DFT results

* Hf3Pt [Pm-3n]: PBEsol formation energy -0.6 eV/atom
* CaIn2S4 [R3m]: r²SCAN+D3(BJ) formation energy -1.1 eV/atom
* OsSbP [Pmn2_1]: PBEsol formation energy -0.3 eV/atom
* Pb3HgSe2Te2 [Amm2]: PET-OMat-S (machine-learned potential) formation energy -0.4 eV/atom